Simulation summary

When a neutral niobium-on-cobalt antisite defect in C15 NbCo2 [Fd-3m, cubic] (calculated in a cell of 24 atoms) is calculated with DFT-PBE (remark: doubtful), the net spin moment of the cell is 0.018 μB.

When an antimony atom occupying a cadmium lattice site in ordered Cd0.5Zn0.5S [P3m1, trigonal] (11.1% Sb doping) is calculated with optB88-vdW (remark: doubtful: the moment doesn't fit the electron count, so bands are partly filled on this k-mesh), the net spin moment of the cell is 0.750 μB and the largest spin moment on one atom is 0.376 μB.